formula & system & functional & remark & result \\
\hline
HfO2 in the polar orthorhombic Pca2_1 structure with Zr replacing 50% of the cations, the dopants filling adjacent (001) cation planes of the polar phase in turn & stress-free Hf16Zr16O64 cell, monodomain, 1 = long axis, 3 = polarization direction with fluorite as the nonpolar reference & hybrid DFT (HSE06) & not checked against measurements & d33 -1.7 pm/V; d31 -3.9 pm/V; d32 -1.9 pm/V; d15 -3.5 pm/V; d24 6.3 pm/V; piezoelectric strain coefficient d33,f of a laterally clamped film, along c -3.31 pm/V \\
wurtzite Al0.75Sc0.25N with 4.17% Si on the cation sublattice and 4.17% C on the anion sublattice & zero stress, single Al34Sc12Si2C2N46 SQS, monodomain state & r2SCAN+rVV10 & this method missed its lab check & d33 16.2 pm/V; d31 -5.8 pm/V; d15 -2.3 pm/V; piezoelectric strain coefficient d33,f of a laterally clamped film, along c 9.97 pm/V \\
cation–anion codoped Pca2₁ ZrO2 (Al on 6.25% of cation sites, F on 3.12% of anion sites) & zero external stress, one Zr30Al2O62F2 SQS supercell, one domain, index 1 for the long axis and 3 for the polar axis, pointing along P relative to fluorite & r2SCAN+rVV10 & not checked against measurements & d33 -2.6 pm/V; d31 -4.9 pm/V; d32 -2.6 pm/V; d15 -9.1 pm/V; d24 10.1 pm/V; piezoelectric strain coefficient d33,f of a laterally clamped film, along c -4.73 pm/V \\
Ga0.75Sc0.25N (wurtzite), La content 2.08% of cation sites & zero stress, single Ga35Sc12LaN48 SQS, monodomain state & DFT (PBEsol) & the same calculation in r2SCAN+rVV10 missed its lab check & d33 10.1 pm/V; d31 -4.1 pm/V; d15 -4.3 pm/V; piezoelectric strain coefficient d33,f of a laterally clamped film, along c 6.33 pm/V \\
wurtzite Al0.67Sc0.33N with C on 4.17% of the anion sites and O on 4.17% of the anion sites & stress-free, one quasi-random Al32Sc16C2N44O2 cell, single domain & DFT (PBEsol) & the same calculation in r2SCAN+rVV10 missed its lab check & d33 29.0 pm/V; d31 -10.1 pm/V; d15 -2.5 pm/V; piezoelectric strain coefficient d33,f of a laterally clamped film, along c 15.02 pm/V \\
GaN (wurtzite), Er content 25% of cation sites & zero stress, single Ga36Er12N48 SQS, monodomain state & DFT (r2SCAN) & the same calculation in r2SCAN+rVV10 missed its lab check & d33 9.8 pm/V; d31 -4.3 pm/V; d15 -4.1 pm/V; piezoelectric strain coefficient d33,f of a laterally clamped film, along c 5.93 pm/V \\
wurtzite BeO with Mg on 8.33% of the cation sites & stress-free, one quasi-random Be44Mg4O48 cell, single domain & DFT (r2SCAN) & not checked against measurements & d33 2.1 pm/V; d31 -0.9 pm/V; d15 -0.6 pm/V; piezoelectric strain coefficient d33,f of a laterally clamped film, along c 1.61 pm/V \\
wurtzite AlN with Ca on 25% of the cation sites and Ge on 25% of the cation sites & stress-free, one quasi-random Al24Ca12Ge12N48 cell, single domain & DFT-LDA & the same calculation in r2SCAN+rVV10 missed its lab check & d33 10.1 pm/V; d31 -4.4 pm/V; d15 -4.5 pm/V; piezoelectric strain coefficient d33,f of a laterally clamped film, along c 6.22 pm/V \\
polar orthorhombic (Pca21) Hf0.5Zr0.5O2 with Cd on 6.25% of the cation sites and compensating vacancies on 3.12% of the O sites & zero external stress, one Hf15Zr15Cd2O62 SQS supercell, one domain, index 1 for the long axis and 3 for the polar axis, pointing along P relative to fluorite & r2SCAN+rVV10 & not checked against measurements & d33 -1.7 pm/V; d31 -1.1 pm/V; d32 -3.1 pm/V; d15 -1.2 pm/V; d24 7.2 pm/V; piezoelectric strain coefficient d33,f of a laterally clamped film, along c -3.16 pm/V \\
wurtzite AlN with Mg on 8.33% of the cation sites and Si on 8.33% of the cation sites & stress-free, one quasi-random Al40Mg4Si4N48 cell, single domain & r2SCAN+rVV10 & this method missed its lab check & d33 5.4 pm/V; d31 -2.2 pm/V; d15 -2.7 pm/V; piezoelectric strain coefficient d33,f of a laterally clamped film, along c 4.10 pm/V \\
wurtzite-type GaN substituted with beryllium on 18.8% of the cation sites and compensating nitrogen vacancies on 6.25% of the nitrogen sites & zero stress, single Ga39Be9N45 SQS, monodomain state & r2SCAN+rVV10 & this method missed its lab check & d33 3.1 pm/V; d31 -1.7 pm/V; d15 -3.1 pm/V; piezoelectric strain coefficient d33,f of a laterally clamped film, along c 2.17 pm/V \\
Li-Ti co-doped wurtzite GaN with 12.5% Li and 25% Ti on the cation sites & zero stress, single Ga30Ti12Li6N48 SQS, monodomain state & DFT-LDA & the same calculation in r2SCAN+rVV10 missed its lab check; functionals disagree widely & d33 10.6 pm/V; piezoelectric strain coefficient d33,f of a laterally clamped film, along c 6.75 pm/V \\
Mg-Sn co-doped wurtzite GaN with 8.33% Mg and 8.33% Sn on the cation sites & zero stress, single Ga40Mg4Sn4N48 SQS, monodomain state & DFT (r2SCAN) & the same calculation in r2SCAN+rVV10 missed its lab check & d33 3.5 pm/V; d31 -1.7 pm/V; d15 -3.5 pm/V; piezoelectric strain coefficient d33,f of a laterally clamped film, along c 2.61 pm/V \\
wurtzite Al0.75Sc0.25N with Gd on 8.33% of the cation sites & stress-free, one quasi-random Al32Sc12Gd4N48 cell, single domain & DFT-LDA & the same calculation in r2SCAN+rVV10 missed its lab check & d33 22.8 pm/V; d31 -8.7 pm/V; d15 -3.7 pm/V; piezoelectric strain coefficient d33,f of a laterally clamped film, along c 12.04 pm/V \\
Al0.83Sc0.17N (wurtzite), In content 8.33% of cation sites & zero stress, single Al36Sc8In4N48 SQS, monodomain state & hybrid DFT (HSE06) & the same calculation in r2SCAN+rVV10 missed its lab check & d33 9.9 pm/V; d31 -3.9 pm/V; d15 -3.0 pm/V; piezoelectric strain coefficient d33,f of a laterally clamped film, along c 6.52 pm/V \\
polar orthorhombic (Pca21) ZrO2 with Sm on 12.5% of the cation sites and compensating vacancies on 3.12% of the O sites & stress-free, one quasi-random Zr28Sm4O62 cell, single domain, axis 1 the long one and 3 along the polarization as counted from fluorite & DFT (PBEsol) & not checked against measurements; a more distorted form of the stress-free polar phase is lower & d33 -2.5 pm/V; d31 2.3 pm/V; d32 -2.7 pm/V; d15 0.7 pm/V; d24 14.1 pm/V; piezoelectric strain coefficient d33,f of a laterally clamped film, along c -2.72 pm/V \\
ZnO (wurtzite), Mg content 4.17% of cation sites & zero stress, single Zn46Mg2O48 SQS, monodomain state & DFT (r2SCAN) & the same calculation in r2SCAN+rVV10 missed its lab check & d33 11.8 pm/V; d31 -5.8 pm/V; d15 -12.8 pm/V; piezoelectric strain coefficient d33,f of a laterally clamped film, along c 5.83 pm/V \\
wurtzite AlN alloyed with Sc at 16.7% of cation sites, where Sc-containing and Sc-free basal cation planes alternate & no external stress, supercell composition Al40Sc8N48, one polar domain & hybrid DFT (HSE06) & - & d33 9.2 pm/V; d31 -3.6 pm/V; d15 -2.8 pm/V; piezoelectric strain coefficient d33,f of a laterally clamped film, along c 6.20 pm/V \\
wurtzite GaN with O on 12.5% of the anion sites and compensating vacancies on 4.17% of the cation sites & stress-free, Ga46N42O6 cell, single domain & DFT (r2SCAN) & the same calculation in r2SCAN+rVV10 missed its lab check & d33 2.8 pm/V; d31 -1.5 pm/V; d15 -3.3 pm/V; piezoelectric strain coefficient d33,f of a laterally clamped film, along c 2.08 pm/V \\
Mg-Ti co-doped wurtzite AlN with 25% Mg and 25% Ti on the cation sites & zero stress, single Al24Mg12Ti12N48 SQS, monodomain state & DFT (PBEsol) & the same calculation in r2SCAN+rVV10 missed its lab check & d33 22.0 pm/V; d31 -7.9 pm/V; d15 -2.4 pm/V; piezoelectric strain coefficient d33,f of a laterally clamped film, along c 11.67 pm/V \\
Na-Ga co-doped wurtzite ZnO with 16.7% Na and 16.7% Ga on the cation sites & zero stress, single Zn32Na8Ga8O48 SQS, monodomain state & r2SCAN+rVV10 & this method missed its lab check & d33 15.3 pm/V; d31 -7.2 pm/V; d15 -13.7 pm/V; piezoelectric strain coefficient d33,f of a laterally clamped film, along c 7.34 pm/V \\
polar orthorhombic (Pca21) ZrO2 with Yb on 18.8% of the cation sites and compensating vacancies on 4.69% of the O sites & stress-free, one quasi-random Zr26Yb6O61 cell, single domain, axis 1 the long one and 3 along the polarization as counted from fluorite & r2SCAN+rVV10 & not checked against measurements; the polar phase is strongly distorted; functionals disagree widely & d33 0.1 pm/V; piezoelectric strain coefficient d33,f of a laterally clamped film, along c -0.23 pm/V \\
Al0.75Sc0.25N (wurtzite), Lu content 12.5% of cation sites & zero stress, single Al30Sc12Lu6N48 SQS, monodomain state & DFT (PBEsol) & the same calculation in r2SCAN+rVV10 missed its lab check & d33 34.0 pm/V; d31 -12.3 pm/V; d15 -2.5 pm/V; piezoelectric strain coefficient d33,f of a laterally clamped film, along c 15.86 pm/V \\
polar orthorhombic (Pca21) ZrO2 with Al on 18.8% of the cation sites and compensating vacancies on 4.69% of the O sites & zero external stress, one Zr26Al6O61 SQS supercell, one domain, index 1 for the long axis and 3 for the polar axis, pointing along P relative to fluorite & DFT (r2SCAN) & not checked against measurements; the polar phase is strongly distorted; functionals disagree widely & d33 -0.2 pm/V; piezoelectric strain coefficient d33,f of a laterally clamped film, along c -1.17 pm/V \\
AlN (wurtzite), Y content 50% of cation sites & zero stress, single Al24Y24N48 SQS, monodomain state & DFT-LDA & the same calculation in r2SCAN+rVV10 missed its lab check & d33 38.3 pm/V; d31 -15.2 pm/V; d15 -3.8 pm/V; piezoelectric strain coefficient d33,f of a laterally clamped film, along c 16.97 pm/V \\
polar orthorhombic ZrO2 with both Si substitution (3.12% of cation sites) and uncompensated O-site vacancies (3.12% of O sites) & zero external stress, one Zr31SiO62 SQS supercell, one domain, index 1 for the long axis and 3 for the polar axis, pointing along P relative to fluorite & DFT-LDA & not checked against measurements & d33 -5.9 pm/V; d31 0.3 pm/V; d32 -1.9 pm/V; d15 -1.4 pm/V; d24 10.0 pm/V; piezoelectric strain coefficient d33,f of a laterally clamped film, along c -6.49 pm/V \\
polar orthorhombic (Pca21) ZrO2 with Al on 6.25% of the cation sites, compensating vacancies on 1.56% of the O sites and uncompensated vacancies on 1.56% of the O sites & stress-free, one quasi-random Zr30Al2O62 cell, single domain, axis 1 the long one and 3 along the polarization as counted from fluorite & DFT-LDA & not checked against measurements; uncertain, as one strain is very soft & d33 -2.8 pm/V; d31 0.5 pm/V; d32 -2.8 pm/V; d15 -2.0 pm/V; d24 13.4 pm/V \\
wurtzite Ga0.75Sc0.25N with Al on 25% of the cation sites & stress-free, one quasi-random Ga24Sc12Al12N48 cell, single domain & DFT-LDA & the same calculation in r2SCAN+rVV10 missed its lab check & d33 11.8 pm/V; d31 -4.6 pm/V; d15 -3.5 pm/V; piezoelectric strain coefficient d33,f of a laterally clamped film, along c 7.22 pm/V \\
polar orthorhombic (Pca21) Hf0.5Zr0.5O2 with Y on 6.25% of the cation sites and compensating vacancies on 1.56% of the O sites & zero external stress, one Hf15Zr15Y2O63 SQS supercell, one domain, index 1 for the long axis and 3 for the polar axis, pointing along P relative to fluorite & DFT (PBEsol) & not checked against measurements & d33 -2.2 pm/V; d31 -1.6 pm/V; d32 -2.6 pm/V; d15 -2.4 pm/V; d24 8.6 pm/V; piezoelectric strain coefficient d33,f of a laterally clamped film, along c -3.64 pm/V \\
Ga,Ta-codoped polar orthorhombic ZrO2 (Pca2₁) with 12.5% Ga and 12.5% Ta on the cation sites & zero external stress, one Zr24Ga4Ta4O64 SQS supercell, one domain, index 1 for the long axis and 3 for the polar axis, pointing along P relative to fluorite & DFT-LDA & not checked against measurements; linear only in small strains; functionals disagree widely & d33 -2.9 pm/V; piezoelectric strain coefficient d33,f of a laterally clamped film, along c -5.72 pm/V \\
w-ZnO with 4.17% Si and 4.17% compensating vacancies on the cation sublattice & zero stress, single Zn44Si2O48 SQS, monodomain state & DFT (r2SCAN) & the same calculation in r2SCAN+rVV10 missed its lab check & d33 11.6 pm/V; d31 -5.8 pm/V; d15 -13.0 pm/V; piezoelectric strain coefficient d33,f of a laterally clamped film, along c 5.99 pm/V \\
wurtzite AlN with In on 33.3% of the cation sites & stress-free, one quasi-random Al32In16N48 cell, single domain & hybrid DFT (HSE06) & the same calculation in r2SCAN+rVV10 missed its lab check & d33 5.4 pm/V; d31 -2.5 pm/V; d15 -4.1 pm/V; piezoelectric strain coefficient d33,f of a laterally clamped film, along c 3.84 pm/V \\